First-principles data

formula & space group & theory & ΔH$_{f}$ [eV atom⁻¹] \\
\hline
LaYP$_{2}$ & P4/mmm & HSE06 & -1.78 \\
PbTi$_{2}$O$_{5}$ & Pmmn & WC & -2.80 \\
Cu$_{4}$TiTe$_{4}$ & I-42m & HSE06 & -0.44 \\
PtZr$_{2}$S$_{3}$Se$_{3}$ & P3m1 & rVV10 & -1.13 \\
ordered Hf$_{0.5}$Ti$_{0.5}$In$_{0.5}$Al$_{0.5}$ & P4mm & HSE06 & -0.32 \\
BeZn2CdS4 & P-42m & PET-OMAD-S+D3(BJ) (machine-learned potential) & -0.86 \\
LaAgNiZn & R3m & LDA & -0.25 \\
ordered Zr$_{2}$CTe$_{0.5}$Se$_{0.5}$ & P-6m2 & HSE06 & -1.25 \\
NbCo$_{2}$Ti & Fm-3m & LAK & -0.24 \\
LaAu$_{5}$ & P6/mmm & LDA & -0.46 \\
GaAlBAs$_{3}$ & C222$_{1}$ & PET-MAD-S 1.6 (machine-learned potential) & -0.28 \\
HfTiHg & P4/nmm & PET-OMAD-S (machine-learned potential) & -0.10 \\